Calculated properties

Crystal & Space group & Theory & Elastic shear modulus [GPa] & Modulus of elasticity in tension [GPa] \\
\hline
YCrF6 & R-3, No. 148 & r²SCAN & 22 & 39 \\
TiFeSi & P-62m & r²SCAN & 99 & 247 \\